Calculated properties

Task: estimate the band alignment in G0W0 (on r²SCAN's bands) result for the rhombohedral BiAlCdTe(11-20) surface in R3m.
Answer: ionisation potential of the most stable crystal face from one-shot GW 5.41 eV and G0W0 electron affinity of the most stable surface 4.62 eV

Q: What does DFT-r2SCAN give for triclinic ordered Ge0.3125Si0.6875 in P1?
A: The crystallographic density Dx is 3.34 g/cc, the energy relative to the most stable decomposition products is 7 meV per atom and the cohesive energy (E_coh) is 4.41 eV/atom.

Task: estimate the DFT-r2SCAN result for the tetragonal Tm4As3Se(1 0 0) surface in I4/mmm.
Answer: WF 3.27 eV

Q: What does DFT-HSE06 give for tetragonal Y3Si6N11 in P4bm?
A: The theoretical Eg (direct) is 4.34 eV.

Task: estimate the DFT-r2SCAN result for rhombohedral IrFe3Zr2 in R-3m.
Answer: mean E_vac for a set of vacancies 2.40 eV

Q: What does r²SCAN+rVV10 give for tetragonal Bi2PdLa in P4/nmm?
A: The E_f is -0.82 eV/atom.

Q: What does r²SCAN+rVV10 give for Mg3Rh2Cu in P-3m1?
A: The bulk elastic modulus is 115 GPa.

Task: estimate the DFT-r2SCAN result for the monoclinic WBa2O3F4(1 0 0) surface in Cc.
Answer: surface energy 0.55 J/m^2